DFT results

PBEsol + harmonic transition-state theory on rescaled r²SCAN geometries and vibrations gives H hopping between interstitial positions in tantalum disilicide (TaSi₂) (P6₂22, hexagonal) (slowest axis, which lies in the (001) plane, without tunneling correction) (remark: not checked against measurements) a log10 of the diffusivity in m²/s (100 °C) of -13.0, a log10 of the diffusivity in m²/s (400 °C) of -10.1, a log10 of the diffusivity in m²/s (800 °C) of -8.7, an activation energy of diffusion (Arrhenius slope at 400 °C) of 0.49 eV and a log10 of the diffusion prefactor D0 in m²/s (400 °C) of -6.4.